Simulation summary

hexagonal Rb3Sb(0001) slab (space group P6_3/mmc), slab thickness = 16.7 Å by HSE06@PBE → electron affinity 1.7 eV [experiment: Rb3Sb (cubic): electron affinity = 1.2 eV (p-type photocathode)]
alpha-GeS by HSE06@PBE → theoretical band gap 2.0 eV [experiment: band gap = 1.8 eV (orthorhombic)]
In2GaAlO6 (space group P-6m2), neutral In vacancy, 30-atom cell, from the pure elements by DFT-PBE → formation energy 8.3 eV
GeSi3O8 (space group C2/m), point defect F_O (site 1 of 3), sublattice concentration 1/24 by mBJ → theoretical widest gap near the Fermi level 4.318 eV, theoretical gap between filled and empty levels 0.000 eV
rock-salt ScS(0 0 1) slab, slab thickness = 15.4 Å by DFT-PBE (remark: doubtful: it includes the strain energy of another functional's geometry) → surface energy 0.4 J/m2
Ti3SeS2 (space group Cm), (010) surface, 8.2 Å film by DFT (r2SCAN) → density of states within about 0.2 eV of the Fermi level 0.633 states/eV per atom
Cd2HfZrO6 (cadmium hafnium zirconium oxide) (space group R3) by DFT-PBE → formation energy -2.5 eV/atom
NbW2MoSe8 (niobium tungsten molybdenum selenide) (space group Pmm2), point defect Sb_Se (next to 2 Nb and 1 W), 6.25% Sb doping by r2SCAN+D3(BJ) → lattice constant a 3.318 Å, lattice constant b 13.22 Å, lattice constant c 5.773 Å, mean distance from the doped site to its 3 nearest neighbours 2.838 Å, change in volume per atom 1.315 %
NbZrCN(1 1 0) slab (space group P4/mmm), slab thickness = 4.5 Å by DFT-PBEsol → work function 2.9 eV
Ga3Sb2P(0 1 0) slab (space group Imm2), slab thickness = 6.2 Å by DFT (r2SCAN) → theoretical smallest direct gap 0.588 eV
Sr2OI2 (space group Ibam) by HSE06@PBE → theoretical band gap 4.4 eV
HfCoSi (hafnium cobalt silicide) (space group F-43m), (1 1 0) surface, slab thickness = 8.1 Å by PET-OMat-S (machine-learned potential) → surface energy 1.6 J/m2
Na2PS3 (space group C2/m) by LAK → theoretical smallest direct gap 3.696 eV
CrB-type ZrSi(0 1 0) slab, slab thickness = 9.9 Å by DFT (LDA) → density of states within about 0.2 eV of the Fermi level 0.938 states/eV per atom
MgCdS2 (magnesium cadmium sulfide) (space group P3m1) by DFT-PBE → volume 25 Å³/atom
LiIn (space group Pm-3m), neutral Li vacancy, 32-atom cell, Li-rich by SCAN (remark: doubtful: it includes the strain energy of another functional's geometry) → formation energy 1.0 eV